Simulation summary

[r2SCAN+rVV10] In on Sn's site beside a vacancy of S in free-standing monolayer 1T-SnS2: equilibrium charge state at midgap = 1 e
[r2SCAN+rVV10] Si substitutional at the W site of freestanding single-layer 2H-WSe2: equilibrium charge state at midgap = 0.00 e
[HSE06 hybrid DFT] Li adatom on free-standing monolayer InSe: equilibrium charge state at midgap = 1 e, q_max (stable charge states) = 1 e, stable charge state, min. = 0.00 e
[HSE06 hybrid DFT] an adatom of Hf on free-standing monolayer 2H-MoSe2: equilibrium charge state at midgap = 1 e, q_max (stable charge states) = 1 e, stable charge state, min. = -1 e